Simulation summary

## 4H-SiC, F–N complex (F_{C}–N_{C}), in its lowest form at each charge
DD-r2SCAN results
remark: the pair may not be bound; not checked against measurements
lowest principal value of the elastic dipole (positive if it expands the crystal) (charge +2, Fermi level at the valence band top): -8.0 eV
middle principal value of the elastic dipole (positive if it expands the crystal) (charge +2, Fermi level at the valence band top): -1.0 eV
highest principal value of the elastic dipole (positive if it expands the crystal) (charge +2, Fermi level at the valence band top): 15.7 eV

## Si, C–H complex (C_{i}–H_{i}), in its lowest form at each charge
DD-r2SCAN results
lowest principal value of the elastic dipole (positive if it expands the crystal) (charge -1, Fermi level at the valence band top): -5.6 eV
middle principal value of the elastic dipole (positive if it expands the crystal) (charge -1, Fermi level at the valence band top): 3.0 eV
highest principal value of the elastic dipole (positive if it expands the crystal) (charge -1, Fermi level at the valence band top): 14.4 eV

## rutile GeO2, As–H complex (As_{Ge}–H_{i}), in its lowest form at each charge
r²SCAN results
remark: not checked against measurements
lowest principal value of the elastic dipole (positive if it expands the crystal) (charge 0): 16.0 eV
middle principal value of the elastic dipole (positive if it expands the crystal) (charge 0): 20.4 eV
highest principal value of the elastic dipole (positive if it expands the crystal) (charge 0): 25.2 eV

## monoclinic HfO2, Hf-site Ir (Ir_{Hf}), in its lowest form at each charge
r²SCAN results
remark: the spin is unsure; not checked against measurements
lowest principal value of the elastic dipole (positive if it expands the crystal) (charge +1, Fermi level at the valence band top): -8.2 eV
middle principal value of the elastic dipole (positive if it expands the crystal) (charge +1, Fermi level at the valence band top): -7.3 eV
highest principal value of the elastic dipole (positive if it expands the crystal) (charge +1, Fermi level at the valence band top): -3.6 eV

## L12 ScAl3, Sc-site Pd (Pd_{Sc})
r²SCAN results
remark: not checked against measurements
lowest principal value of the elastic dipole (positive if it expands the crystal): -1.9 eV
middle principal value of the elastic dipole (positive if it expands the crystal): -1.9 eV
highest principal value of the elastic dipole (positive if it expands the crystal): 1.3 eV

## HfZrO4 [Pc], Pt on Hf's site, an ordered alloy, in its lowest form at each charge
HSE results
remark: the supercell may bias an open shell's anisotropy; not checked against measurements
lowest principal value of the elastic dipole (positive if it expands the crystal) (charge +1, Fermi level at the valence band top): -4.0 eV
middle principal value of the elastic dipole (positive if it expands the crystal) (charge +1, Fermi level at the valence band top): 3.6 eV
highest principal value of the elastic dipole (positive if it expands the crystal) (charge +1, Fermi level at the valence band top): 10.6 eV

## C-type Sc2O3, O-site F (F_{O}), in its lowest form at each charge
r²SCAN results
remark: the supercell may bias an open shell's anisotropy; not checked against measurements
lowest principal value of the elastic dipole (positive if it expands the crystal) (charge 0): 3.2 eV
middle principal value of the elastic dipole (positive if it expands the crystal) (charge 0): 4.3 eV
highest principal value of the elastic dipole (positive if it expands the crystal) (charge 0): 4.8 eV

## wurtzite ZnO [P63mc], Ti on Zn's site, in its lowest form at each charge
r²SCAN results
remark: not checked against measurements
lowest principal value of the elastic dipole (positive if it expands the crystal) (charge +2, Fermi level at the valence band top): 6.1 eV
middle principal value of the elastic dipole (positive if it expands the crystal) (charge +2, Fermi level at the valence band top): 8.7 eV
highest principal value of the elastic dipole (positive if it expands the crystal) (charge +2, Fermi level at the valence band top): 8.7 eV

## AlN (aluminum nitride), B–B complex (B_{Al}–B_{Al}), in its lowest form at each charge
DD-r2SCAN results
remark: the pair may not be bound; not checked against measurements
lowest principal value of the elastic dipole (positive if it expands the crystal) (charge 0): -28.5 eV
middle principal value of the elastic dipole (positive if it expands the crystal) (charge 0): -28.1 eV
highest principal value of the elastic dipole (positive if it expands the crystal) (charge 0): -25.8 eV

## alpha-Al2O3 [R-3c], Na on Al's site, in its lowest form at each charge
HSE results
remark: not checked against measurements
lowest principal value of the elastic dipole (positive if it expands the crystal) (charge -2, Fermi level at the valence band top): 3.5 eV
middle principal value of the elastic dipole (positive if it expands the crystal) (charge -2, Fermi level at the valence band top): 22.9 eV
highest principal value of the elastic dipole (positive if it expands the crystal) (charge -2, Fermi level at the valence band top): 22.9 eV

## β-Si3N4 [P63/m], interstitial O next to interstitial O, in its lowest form at each charge
HSE results
remark: not checked against measurements
lowest principal value of the elastic dipole (positive if it expands the crystal) (charge 0): 12.6 eV
middle principal value of the elastic dipole (positive if it expands the crystal) (charge 0): 21.4 eV
highest principal value of the elastic dipole (positive if it expands the crystal) (charge 0): 27.6 eV

## ZrSiO4 [No. 141], interstitial H atom (H_{i}), in its lowest form at each charge
r²SCAN results
remark: not checked against measurements
lowest principal value of the elastic dipole (positive if it expands the crystal) (charge +1, Fermi level at the valence band top): -0.3 eV
middle principal value of the elastic dipole (positive if it expands the crystal) (charge +1, Fermi level at the valence band top): 2.2 eV
highest principal value of the elastic dipole (positive if it expands the crystal) (charge +1, Fermi level at the valence band top): 5.9 eV

## rhombohedral perovskite AlLaO3, O-site N (N_{O}), in its lowest form at each charge
r²SCAN results
remark: rough, as the host's stress is far from linear; the supercell may bias an open shell's anisotropy; not checked against measurements
lowest principal value of the elastic dipole (positive if it expands the crystal) (charge 0): -0.4 eV
middle principal value of the elastic dipole (positive if it expands the crystal) (charge 0): 3.7 eV
highest principal value of the elastic dipole (positive if it expands the crystal) (charge 0): 5.6 eV

## theta-TaN [P-6m2], interstitial C, in the lowest form on its migration path
GGA-PBEsol results
remark: a rival form or path lies close; a doubtful electronic state; not checked against measurements
lowest principal value of the elastic dipole (positive if it expands the crystal): 23.6 eV
middle principal value of the elastic dipole (positive if it expands the crystal): 23.6 eV
highest principal value of the elastic dipole (positive if it expands the crystal): 37.5 eV

## rutile SnO2 [P42/mnm], interstitial O, in its lowest form at each charge
HSE results
remark: the supercell may bias an open shell's anisotropy; not checked against measurements
lowest principal value of the elastic dipole (positive if it expands the crystal) (charge +1, Fermi level at the valence band top): -3.1 eV
middle principal value of the elastic dipole (positive if it expands the crystal) (charge +1, Fermi level at the valence band top): 14.3 eV
highest principal value of the elastic dipole (positive if it expands the crystal) (charge +1, Fermi level at the valence band top): 24.6 eV

## zinc-blende InP [F-43m], interstitial P, in its lowest form at each charge
HSE results
lowest principal value of the elastic dipole (positive if it expands the crystal) (charge +1, Fermi level at the valence band top): 3.6 eV
middle principal value of the elastic dipole (positive if it expands the crystal) (charge +1, Fermi level at the valence band top): 9.0 eV
highest principal value of the elastic dipole (positive if it expands the crystal) (charge +1, Fermi level at the valence band top): 16.7 eV

## GaN (gallium nitride), interstitial Ni atom (Ni_{i}), in its lowest form at each charge
r²SCAN results
remark: not checked against measurements
lowest principal value of the elastic dipole (positive if it expands the crystal) (charge +2, Fermi level at the valence band top): 6.4 eV
middle principal value of the elastic dipole (positive if it expands the crystal) (charge +2, Fermi level at the valence band top): 16.1 eV
highest principal value of the elastic dipole (positive if it expands the crystal) (charge +2, Fermi level at the valence band top): 16.1 eV

## zircon-type HfSiO4, Hf monovacancy (V_{Hf}), in its lowest form at each charge
DD-r2SCAN results
remark: not checked against measurements
lowest principal value of the elastic dipole (positive if it expands the crystal) (charge -2, Fermi level at the valence band top): 2.2 eV
middle principal value of the elastic dipole (positive if it expands the crystal) (charge -2, Fermi level at the valence band top): 14.9 eV
highest principal value of the elastic dipole (positive if it expands the crystal) (charge -2, Fermi level at the valence band top): 16.1 eV

## anatase TiO2 [No. 141], Ti-site Sn (Sn_{Ti}), in its lowest form at each charge
r²SCAN results
remark: not checked against measurements
lowest principal value of the elastic dipole (positive if it expands the crystal) (charge 0): 8.8 eV
middle principal value of the elastic dipole (positive if it expands the crystal) (charge 0): 9.0 eV
highest principal value of the elastic dipole (positive if it expands the crystal) (charge 0): 9.0 eV

## InGaZnO4 (indium gallium zinc oxide) [No. 10], Ga-site Nb (Nb_{Ga}), with its cations ordered, in its lowest form at each charge
r²SCAN results
remark: not checked against measurements
lowest principal value of the elastic dipole (positive if it expands the crystal) (charge +2, Fermi level at the valence band top): 6.8 eV
middle principal value of the elastic dipole (positive if it expands the crystal) (charge +2, Fermi level at the valence band top): 9.2 eV
highest principal value of the elastic dipole (positive if it expands the crystal) (charge +2, Fermi level at the valence band top): 20.6 eV

## bixbyite In2O3 [No. 206], F–N complex (F_{O}–N_{O}), in its lowest form at each charge
DD-r2SCAN results
remark: the pair may not be bound; not checked against measurements
lowest principal value of the elastic dipole (positive if it expands the crystal) (charge +2, Fermi level at the valence band top): -0.2 eV
middle principal value of the elastic dipole (positive if it expands the crystal) (charge +2, Fermi level at the valence band top): 4.9 eV
highest principal value of the elastic dipole (positive if it expands the crystal) (charge +2, Fermi level at the valence band top): 12.5 eV

## hcp Co, Zn–vacancy complex (Zn_{Co}–V_{Co}), in the lowest form on its migration path
GGA-PBEsol results
remark: a rival form or path lies close; the same calculation in RPBE missed its lab check
lowest principal value of the elastic dipole (positive if it expands the crystal): -3.3 eV
middle principal value of the elastic dipole (positive if it expands the crystal): -2.0 eV
highest principal value of the elastic dipole (positive if it expands the crystal): -1.1 eV

## β-Ga2O3, Ga-site Rh (Rh_{Ga}), in its lowest form at each charge
HSE results
remark: not checked against measurements
lowest principal value of the elastic dipole (positive if it expands the crystal) (charge 0): 1.2 eV
middle principal value of the elastic dipole (positive if it expands the crystal) (charge 0): 2.8 eV
highest principal value of the elastic dipole (positive if it expands the crystal) (charge 0): 3.2 eV

## zinc-blende ZnS [F-43m], O on S's site next to a vacancy of S, in the lowest form on its migration path
HSE results
remark: a rival form or path lies close; not checked against measurements
lowest principal value of the elastic dipole (positive if it expands the crystal) (charge 0): -20.2 eV
middle principal value of the elastic dipole (positive if it expands the crystal) (charge 0): -20.0 eV
highest principal value of the elastic dipole (positive if it expands the crystal) (charge 0): -11.6 eV